First-principles data

* Nd2MnReGe2 (P-4m2), m/n superlattice, m = 1, n = 1: PET-OMat-S (machine-learned potential) shear modulus (VRH average) 36.45 GPa, VRH-averaged elastic modulus E 95.82 GPa, highest Gamma-point phonon wavenumber of the calculated cell 229.8 cm⁻¹, Poisson's ratio (Hill) 0.314, longitudinal sound speed in the polycrystalline material 3.910 km/s, transverse sound velocity v_t of the polycrystalline aggregate 2.034 km/s